[band alignment (HSE06, as a correction to r2SCAN+U)] rhombohedral B2NiO6Zr in R-3, no. 148, (01-12)-oriented surface, against: GaAs (remark: about 1.9 eV less on a face of like energy): Ev(GaAs) − Ev at the HSE06 level = 3.48 eV
[band alignment (HSE06, as a correction to r2SCAN+U)] La2NiO4 in Cmce, (001) surface (remark: about 2.0 eV less on a face of like energy): Ev(GaAs) − Ev at the HSE06 level = 0.29 eV, minimum carrier injection barrier from GaAs at the lowest-energy surface in HSE06 = 0.29 eV
[band alignment (HSE06, as a correction to r2SCAN)] perovskite BiO3Sr, (010)-oriented surface (remark: about 0.4 eV less on a face of like energy): Ev(GaAs) − Ev at the HSE06 level = -0.11 eV, minimum carrier injection barrier from GaAs at the lowest-energy surface in HSE06 = -0.11 eV